crystal & symmetry & method & volume [Å³ per atom] \\
\hline
PbIr$_{2}$Ge & Pmc2$_{1}$ & LDA & 18.1 \\